DFT results

Task: estimate the DFT (r2SCAN) result for an O vacancy near the interface between monoclinic HfO2(001) and amorphous SiO2, HfO2 on top (0.7 Å into the monoclinic HfO2 from interface 1, total charge +2, reaction: H in the O vacancy + H on a nearby anion → the vacancy + H2) (remark: one path at one site in one model; not checked against measurements).
Answer: activation barrier in the forward direction 0.90 eV, reverse barrier 0.37 eV and reaction energy, ΔE 0.53 eV

Q: What does HISS give for a Si dangling bond (backed by two Si and one Ge, a model of the Pb1 centre) near the interface of Si0.75Ge0.25(001)/SiO2 interface with Si0.75Ge0.25 pseudomorphically strained to Si (1.0 Å into the Si0.75Ge0.25 from interface 1, total charge 0, reaction: Si• + HF → Si-F + H) (remark: one path at one site in one model; a route with other bond changes is lower; an end point may not be fully relaxed; more than one step, with one saddle converged; the path dips below its start; not checked against measurements)?
A: The activation barrier in the forward direction is 2.10 eV.

Q: What does hybrid DFT (HSE06) give for an O vacancy near the interface of amorphous Al2O3 on amorphous InGa3Zn2O8 (1.2 Å into the amorphous Al2O3 from interface 1, total charge +2, reaction: H in the O vacancy + H on a nearby anion → the vacancy + H2) (remark: one path at one site in one model; may include a change elsewhere in the stack; not checked against measurements)?
A: The activation barrier in the forward direction is 1.69 eV, the reverse barrier is 0.57 eV and the reaction energy, ΔE is 1.13 eV.

Q: What does HISS give for an N dangling bond bonded to two Si and one Ga, close to the interface of Si3N4 on polar Al0.25Ga0.75N faces (1.4 Å into the amorphous Si3N4 from interface 1, the metal face, (0001), of Al0.25Ga0.75N against Si3N4, total charge +1, reaction: N-H + H on an anion → bare N + H2) (remark: one path at one site in one model; a lower spin state wasn't relaxed; not checked against measurements)?
A: The activation barrier in the forward direction is 5.53 eV, the reverse barrier is 0.16 eV and the reaction energy, ΔE is 5.37 eV.

Q: What does DFT (r2SCAN) give for an O vacancy near the interface of amorphous Al2O3 on amorphous InGaZnO4 (5.1 Å into the amorphous Al2O3 from interface 1, total charge +2, reaction: H in the O vacancy + H on a nearby anion → the vacancy + H2) (remark: one path at one site in one model; not checked against measurements)?
A: The activation barrier in the forward direction is 1.71 eV, the reverse barrier is 0.45 eV and the reaction energy, ΔE is 1.26 eV.

Task: estimate the HISS result for an O vacancy near the interface of amorphous SiO2 on amorphous InGaZnO4 (model 2) (1.8 Å into the amorphous SiO2 from interface 1, total charge 0, reaction: Si-Si + NH3 → Si-NH2 + H-Si) (remark: one path at one site in one model; may include a change elsewhere in the stack; more than one step, with one saddle converged; not checked against measurements).
Answer: activation barrier in the forward direction 0.47 eV and reverse barrier 3.01 eV

Q: What does HISS give for V_O near the a-HfO2/a-In2O3 interface (1.3 Å into the amorphous In2O3 from interface 1, total charge +1, reaction: H in the O vacancy → the vacancy + H on a nearby anion) (remark: one path at one site in one model; may include a change elsewhere in the stack; not checked against measurements)?
A: The activation barrier in the forward direction is 1.72 eV.

Task: estimate the HISS result for a near-interface C dangling bond with three Si back-bonds at SiO2 on both polar faces of 4H-SiC, in model 3 (0.8 Å into the 4H-SiC from interface 2, the C face, (000-1), of 4H-SiC against SiO2, total charge 0, reaction: C• + H2 → C-H + H) (remark: one path at one site in one model; the same calculation in HSE06 missed its lab check).
Answer: activation barrier in the forward direction 0.14 eV, reverse barrier 0.36 eV and reaction energy, ΔE -0.21 eV